thermal ALD of Ir on Ir(211) from Ir(MeCp)(cod), then O3, then H2, doses: 10 Pa for 2 s then 100 Pa for 10 s then 100 Pa for 10 s, with 5 s purges, cod: 1,5-cyclooctadiene / a mean-field microkinetic model on optB88-vdW//rev-vdW-DF2 (worse than guessing on published processes) (remark: this model missed its lab check; every site acts as a step edge in the model; the precursor already loosens a ligand as it lands; the model has no sink for the precursor's carbon, so any that stays limits growth; self-limited growth; the cycles swing, perhaps falsely, and their mean is taken) / net Ir atom uptake per ALD cycle at 200 °C 0.72 atoms/nm²
thermal atomic layer deposition of IrSi from sequential Ir(CH2CHCH2)3 and Si3H8 pulses on the silicon-terminated IrSi(011) surface (lattice parameters b < a < c), doses: 10 Pa for 2 s then 100 Pa for 10 s, with 5 s purges / a mean-field microkinetic model on rev-vdW-DF2 (worse than guessing on published processes) (remark: this model missed its lab check; growth from the precursor alone may be false; the model has no sink for the precursor's carbon, so any that stays limits growth; unlimited, CVD-like growth from an endless supply of gas, off the film's composition, with solid C favoured) / net Ir atom uptake per ALD cycle at 300 °C 8.6 atoms/nm² / net Si atom uptake per ALD cycle at 300 °C 14 atoms/nm² / net Ir atom uptake per ALD cycle at 400 °C 430 atoms/nm² / net Si atom uptake per ALD cycle at 400 °C 710 atoms/nm²